DFT results

Within r2SCAN meta-GGA, an O atom (bonded to 1 Ga and 2 Zn; 2.97 Å from the defect) at an O vacancy (charge 0; the missing O was bonded to 2 Ga and 1 Zn; nearest metals Zn at 1.6 Å, Ga at 1.8 Å, Ga at 1.8 Å, Zn at 3.2 Å and In at 3.4 Å) in amorphous InGaZnO4 (cooled at 270 K/ps) (remark: such values missed their lab check; a learned potential made the glass) is found to have an electric quadrupole coupling constant C_Q of the O-17 nucleus of 5.27 MHz and a quadrupole asymmetry parameter η of 0.78.